Computed values

| Crystal | Case | Functional | Remark | Average In–N bond length [angstrom] | Average In–C bond length [angstrom] | Shortest intermolecular C···H distance [angstrom] | Shortest intermolecular N···H distance [angstrom] | Shortest intermolecular hydrogen–hydrogen contact distance [angstrom] | Shortest intermolecular In···C distance [angstrom] |
|---|---|---|---|---|---|---|---|---|---|
| solid In2(NMe2)4(Me)2 | molecular crystal, space group P21/c, 4 formula units per primitive cell, hypothetical packing copied from the Ga analogue, an ordered model of a disordered crystal | rev-vdW-DF2 | the real compound may be bridged, and far less volatile | 2.197 | 2.171 | 2.77 | 2.67 | 2.31 | 3.98 |